DFT results

## monoclinic benzene (C6H6), (001) biaxial strain, ε = -1.5%
DD-PBE0 results
theoretical bandgap energy: 7.02 eV

## CdCoO2 (space group P4/mmm)
rSCAN results
DOS near EF (about ±0.2 eV): 0.249 states/eV per atom
⟨vF⟩: 1.900 10⁵ m/s
spin polarization near the Fermi level: -92.12 %
maximum site-projected spin moment: 2.680 μ_B

## ordered Ga0.625Al0.375P (space group Amm2)
HSE06 hybrid DFT results
theoretical bandgap energy: 2.27 eV

## C5H5BrNO4Re (space group P-1)
rVV10 results
lattice constant a: 8.235 Å
b-axis length: 10.43 Å
lattice parameter c: 10.86 Å
theoretical density: 3.259 g/cm³
mean nearest-neighbor separation: 1.344 Å
shortest Br–neighbor distance in the first coordination shell: 1.904 Å